Computed values

At the CCSD(T)//ωB97X-D3(BJ) level, the gas-phase dissociative ionization e⁻ + IrCl(OH) → Ir(OH)⁺ + Cl + 2 e⁻ (remark: not checked against measurements) shows a thermochemical onset at 0 K of 12.73 eV.
According to a mean-field microkinetic model on r2SCAN+rVV10//rev-vdW-DF2 (worse than guessing on published processes), thermal ALD of MoSi2 on the Si-terminated (112) face of MoSi2 in its tetragonal structure (MoO2Cl2 pulse then Si3H8 pulse) (doses: 10 Pa for 2 s then 100 Pa for 10 s, with 5 s purges) (remark: this model missed its lab check; some by-products' volatility is assumed; saturation is unsure, as dense layers rebuild the surface; no growth of MoSi2, with solid SiO2 favoured; that may be false, as this functional puts deposition too far uphill) has a net Mo growth per cycle at 200 °C of 0.00 atoms/nm², a net Si growth per cycle at 200 °C of 0.00 atoms/nm², a net Mo growth per cycle at 300 °C of 0.00 atoms/nm², a net Si growth per cycle at 300 °C of 0.00 atoms/nm², a net Mo growth per cycle at 400 °C of 0.00 atoms/nm² and a net Si growth per cycle at 400 °C of 0.00 atoms/nm².
According to scalar-relativistic LDA, a pair of neutral Co and Pt atoms in vacuum (lowest electronic state found, relative to the separated-atom limit) (remark: not checked against measurements) has an interatomic potential at 0.8 Å of 415.5 eV and an interatomic potential at 0.9 Å of 242.3 eV.
At the r2SCAN meta-GGA level, self-trapped holes (peroxide, charge state +2) in amorphous In-Zn-O (In:Zn = 1:3) (on atoms within a few Å of an O site at the top of the valence band, originally bonded to Zn at 1.91 Å, Zn at 2.06 Å, Zn at 2.08 Å, In at 2.15 Å, Fermi level at the conduction band minimum, against the perfect film) (remark: a learned potential made the glass; not checked against measurements, and a related check on crystals missed; one site in one model; the holes would rather be in the valence band) shows an energy of formation for charge state +2 of 2.54 eV.
According to HSE06-D3(BJ)//r2SCAN+rVV10, the etch step (*O)2SiF2 + HCl(g) + H2O(g) → (*O)SiClF2 + *OH + H2O(g) (HCl breaking the Si-O back bond, with H2O as the proton's relay) on geminal-silanol-terminated α-quartz SiO2(0001) (9.7 OH nm⁻²) (A_cell = 1.44 nm²) (remark: r2SCAN+rVV10 missed its lab check on barriers; a better way to the gas may need less; a higher saddle may lie on the way; a lower adsorbed state, with the proton already passed, may exist; the saddle covers only a later part of the step) has an overall energy barrier (largest increase from any state to a subsequent one, including desorption) of 1.72 eV.
At the rev-vdW-DF2 level, adsorbed SiH4 + adsorbed F → adsorbed SiH3 + adsorbed HF on Ru/Si-terminated CsCl-type RuSi(110) shows a Si-H bond length in the transition state (breaking bond) of 2.30 Å, a r(H···F) of the newly forming bond in the transition structure of 1.41 Å, an imaginary frequency of the transition state (magnitude, rigid slab) of 848 cm^-1, a transition-state net Bader charge of the adsorbate of -0.27 e and a ZPE difference between transition state and initial state of -0.09 eV.
According to r2SCAN meta-GGA, an O atom (neighbours Ga at 1.82 Å (which has 3 O), Ga at 1.82 Å (5 O), In at 2.54 Å (6 O); 2.67 Å from the defect) at an O vacancy holding one H (charge -1; as H on metal; the missing O was bonded to 1 In and 2 Ga; nearest metals Ga at 1.7 Å, Ga at 1.8 Å, In at 2.5 Å, Ga at 3.4 Å and Zn at 3.4 Å) in amorphous InGaZnO4 (cooled at 270 K/ps) (remark: such values missed their lab check; a learned potential made the glass; metals trap two of the electrons, and in HSE06 such forms are almost never as stable as charge +1; includes a lasting rearrangement of the glass; the sign means little, as η is near 1) has a ¹⁷O C_Q of 3.98 MHz and an electric field gradient asymmetry parameter of 0.98.
At the B3LYP-D4/C-PCM level, the first transition state in the aqueous oxidation of the Si-Si bond of Si(SiH3)F2-SiH3 (a cluster model of silicon) by H2O2 with F⁻ (3 further explicit waters, etchant at 1 mol/L, its parts already together, multistep oxidation; at this point: Si-O forms and 2 H transfers) shows a length of the Si–Si bond to the leaving group of 2.360 Å, an imaginary frequency magnitude of 494 cm^-1, a d(Si–O) of the forming bond of 1.952 Å and a ∠(forming bond, bond to LG) of 87 °.